Computed values

| Formula | Case | Theory | Remark | Mean effective coordination number of La | Mean bond length of La [Å] | Mean Bader charge of La [e] | Shortest distance from La to La [Å] | Shortest distance from La to O vacancy [Å] | Mean change in the bond vectors far from the dopants [Å] |
|---|---|---|---|---|---|---|---|---|---|
| unsupported ultrathin film of rutile-phase TiO₂ (P42/mnm) consisting of 6 cation planes parallel to (110) | 2×1 cell, bare, doped with 2 La for Ti and 1 O vacancy per 38 Å² cell, dopants in the middle layers | r2SCAN+rVV10 | not checked against measurements | 7.05 | 2.449 | 2.19 | 3.82 | 3.25 | 0.04 |